Computed values

r²SCAN gives NiP2Y in I-4m2 a lattice parameter a of 3.810 Å and a lattice parameter c of 9.128 Å.
r²SCAN gives C5Ta2Zr4 in C2/m a B0 of 221 GPa.
HSEsol predicts that the (110) surface of Hf5MnRh4 in P4/mmm (9.0 Å film) has a spin polarisation of the electronic states near the Fermi level of -2.24 % and a max. atomic spin moment ms of 3.889 μ_B.
TASK predicts that InMg5 in Amm2 has a theoretical E_gap of 0.00 eV.